Simulation summary

[HSE] monoclinic NiAuSn3 intermetallic (P21/c, monoclinic), (001) facet, film thickness 8.4 Å: work function = 4.30 eV